First-principles data

Task: estimate the AM05 result for molybdenum dinitride [P6$_{3}$/mmc] (under uniaxial strain of -1.2% in the [11$\bar{2}$0] direction).
Answer: calculated E$_{g}$ 0.96 eV

Q: What does rVV10 give for ZrSn2S4Se2 [P3m1] (at 4 GPa)?
A: The calculated E$_{g}$^dir is 1.002 eV.

Task: estimate the DFT-HSE06 result for iridium pernitride [P2$_{1}$/c] (+1.5% [100] uniaxial strain, lateral dimensions fixed).
Answer: calculated E$_{g}$^dir 1.810 eV, strain energy 5.296 meV/atom and uniaxial stress σ (positive in tension) 12.38 GPa

Q: What does MACE-MPA-0+D3(BJ) (machine-learned potential) give for CsRbPtH$_{2}$ [R3m]?
A: The Voigt–Reuss–Hill shear modulus is 4.28 GPa, the aggregate Young's modulus Y (VRH) is 11.71 GPa, the elastic stiffness constant C$_{11}$ is 21.68 GPa, the elastic stiffness constant C$_{12}$ is 13.42 GPa, the elastic stiffness constant C$_{13}$ is 9.61 GPa and the elastic stiffness constant C$_{33}$ is 23.85 GPa.

Task: estimate the PET-MAD-S 1.6 (machine-learned potential) result for Ba3NF3 [Pm-3m].
Answer: frequency of the lowest Γ-point optical mode (negative values denote imaginary frequencies) -51.04 cm-1

Q: What does DFT-HSE06 give for ZnAlNO [Pmc2$_{1}$]?
A: The calculated E$_{g}$ is 3.44 eV.

Q: What does DFT-PBEsol give for ordered Mg$_{0.75}$Hg$_{0.25}$S [Cmmm] (remark: without LO-TO splitting)?
A: The highest Γ-point phonon frequency is 322 cm-1.

Q: What does DFT (LDA) give for RuCuIr2 [Fm-3m] (remark: doubtful)?
A: The mean atomic volume is 13.3 A^3/atom.

Q: What does DFT-PBEsol give for MgPt2Al [P4/mmm]?
A: The mean atomic volume is 14.9 A^3/atom.

Q: What does SevenNet-l3i5 (machine-learned potential) give for W$_{2}$RuAl [I4/mmm]?
A: The mean atomic volume is 15.2 A^3/atom.

Q: What does DFT-r2SCAN give for Ta$_{6}$PtAg [Pm$\bar{3}$]?
A: The volumetric mass density is 16.53 g cm⁻³, the nearest-neighbor distance averaged over all atoms is 2.650 angstrom, the lattice parameter a is 5.186 angstrom and the avg. NN distance at the Ta site (14 neighbors) is 3.014 angstrom.

Q: What does DFT-PBEsol give for LiAgAl2Se4 [I-42m] (+1.8% shear strain between [110] and [001])?
A: The frequency of the lowest Γ-point optical mode (negative values denote imaginary frequencies) is 53.76 cm-1, the ⟨ε$_{∞}$⟩ is 6.087 and the long-wavelength refractive index n$_{∞}$ averaged over polarisation directions is 2.467.

Task: estimate the DFT-r2SCAN result for TiIrMgAl [F$\bar{4}$3m] (at the lattice parameters of TiIrZnAl).
Answer: nearest-neighbor distance averaged over all atoms 2.649 angstrom and avg. NN distance at the Mg site (8 neighbors) 2.649 angstrom

Q: What does DFT-PBEsol give for Zr5Nb3Pd2 [Amm2]?
A: The density of states N(E) averaged over approximately E$_{F}$ ± 0.4 eV is 1.145 states/eV per atom and the ω$_{max}$(Γ) of the simulation cell is 227.5 cm-1.

Q: What does DFT-r2SCAN give for Y$_{2}$LuAlO [P4/mmm] (under 5 GPa)?
A: The volumetric change is -4.938 %.

Task: estimate the DFT-r2SCAN result for SrLuCuSe2S [Cmc21].
Answer: directionally averaged hole effective mass (harmonic mean) 0.557 m_0, ω$_{max}$(Γ) of the simulation cell 274.4 cm-1 and alloy formation enthalpy from the Cmcm parent compounds SrLuCuSe$_{3}$ and SrLuCuS$_{3}$ 8.482 meV/atom